| Compound | Case | Method | Remark | IR intensity per cell with the field normal to the surface [km/mol] |
|---|---|---|---|---|
| amorphous SiO2 surface with 4.1 OH groups per nm² | band of the Hf-N stretch of N bonded to two C and Hf (one mode per cell) at the reacting site after the step (O)2Hf(NEtMe)2* + H2O → (O)2Hf(NEtMe)(OH)* + HNEtMe (earlier: Hf(NEtMe)4 binds at O-H and loses NEtMe as HNEtMe, then the grafted group loses NEtMe as HNEtMe to another O-H), cell area 1.5 nm² | rev-vdW-DF2 | not checked against measurements; one small patch, and a learned potential made the glass; the product may have lower forms; less sure, as it couples to atoms that were held | 0.6 |